Simulation summary

| compound | system | method | remark | elastic stiffness constant C11 [GPa] | elastic stiffness constant C22 [GPa] | elastic stiffness constant C33 [GPa] | elastic stiffness constant C23 [GPa] | elastic stiffness constant C13 [GPa] | elastic stiffness constant C12 [GPa] |
|---|---|---|---|---|---|---|---|---|---|
| Ca-doped polar orthorhombic Hf0.5Zr0.5O2 (Pca2₁) with Ca on 3.12% of cation sites and charge-compensating vacancies on 1.56% of O sites | (111) film at -2% biaxial strain, one quasi-random Zr16Hf15CaO63 cell, single domain, axis 1 the long one and 3 along the polarization as counted from fluorite | r²SCAN+rVV10 | not checked against measurements | 421 | 401 | 387 | 135 | 139 | 176 |
| polar orthorhombic (Pca21) ZrO2 with N on 3.12% of the anion sites and compensating vacancies on 1.56% of the O sites | stress-free, Zr32O61N2 cell, single domain, axis 1 the long one and 3 along the polarization as counted from fluorite | DFT (PBEsol) | not checked against measurements | 365 | 373 | 375 | 130 | 116 | 148 |